First-principles data

DFT-LDA run on (010) Bi₃SbS₂Te₄ surface [Cm], 6.3 Å film finished: conduction band minimum below the vacuum level = 4.55 eV
HSE06@PBE run on (112̄0) Na₂Li₂TeSe surface [R3m], 9.4 Å film finished: conduction band minimum below the vacuum level = 1.98 eV
PBEsol+D3(BJ) run on InSb, (110) film, about 14 Å thick, with P for the outermost Sb finished: conduction band minimum below the vacuum level = 4.22 eV
DFT (PBEsol) run on SiTe2 [I-42d], (110) surface, 20.0 Å film finished: conduction band minimum below the vacuum level = 4.55 eV
DFT-LDA run on (112̄0) ordered HgS₀.₅Se₀.₅ surface [P3m1], 8.5 Å film finished: conduction band minimum below the vacuum level = 4.99 eV
DFT (PBE) run on (101̄0) GaNbC₂ surface [P6₃mc], 11.9 Å film finished: conduction band minimum below the vacuum level = 3.41 eV
DFT (PBE) run on (110) cubic ZnTe surface, 8.7 Å film finished: conduction band minimum below the vacuum level = 3.49 eV [expt.: ZnTe (cubic, F-43m): electron affinity = 3.53 eV (298 K)]
DFT (PBE) run on GeSiO4 [P21/c], (010) surface, 4.4 Å film finished: conduction band minimum below the vacuum level = 5.55 eV